{"compound": "La₄O₄SSe", "space_group": "P2/m", "system": "+2.4% biaxial strain in the (001) plane", "method": "GGA-PBEsol", "volume per atom [Å3/atom]": 20.2}